DFT results

compound; space group; system; method; result
Ca3Mn6SI17; Cm, no. 8; -; BEEF-vdW; "calculated largest energy gap near the Fermi level 1.095 eV; calculated energy gap between occupied and unoccupied states 0.000 eV"
AgAl3; P4/nmm, no. 129; (110)-oriented surface, t_film = 8.1 Å; HSE06; workfunction 4.50 eV
Sc6NiZn5; Cmmm, no. 65; neutral Zn-on-Sc antisite defect (next to 1 Ni, 6 Sc and 7 Zn), periodic cell with 36 atoms; r2SCAN; "mean radial displacement of the defect's first coordination shell (positive outward) -0.056 Å; largest displacement magnitude among host-lattice atoms 0.152 Å"
BaNiCu2; R-3m; Fe substituting for Cu, 1 in 16; PBEsol; energy of substitution 0.69 eV
MnPt2Ag; P2/m, no. 10; -; r2SCAN+rVV10; "density of states N(E) averaged over approximately EF ± 0.4 eV 0.473 states/eV per atom; maximum spin magnetic moment on a single atom 4.078 μ_B"
Fr5AuBr4; I4/mmm, no. 139; (100)-oriented surface, t_film = 5.2 Å; PET-MAD-S 1.6 (machine-learned potential); surface formation energy 0.14 J m⁻²
Fe3NiB2; Fmm2, no. 42; -; PET-OMat-S (machine-learned potential); compression modulus 224 GPa
In3Ga3AsSb5; P3m1, no. 156; neutral In-on-Ga antisite defect (site 3 of 3), 36-atom simulation cell, with respect to the elemental phases; PET-OMat-S (machine-learned potential); energy of formation -0.22 eV
AsSe2; C2/m; sheet, 3 layers; rVV10; me* 0.20 m_e
Sr4PbSe5; I4/m, no. 87; (100)-oriented surface, t_film = 4.9 Å; r2SCAN+rVV10; surface formation energy 0.67 J m⁻²
Ru5Pt2; Immm, no. 71; (010)-oriented surface, t_film = 9.5 Å; PET-MAD-S 1.6 (machine-learned potential); surface formation energy 2.82 J m⁻²
Mg2Cd3Te5; Imm2, no. 44; -; MACE-MPA-0 (machine-learned potential); heat of formation -0.65 eV atom⁻¹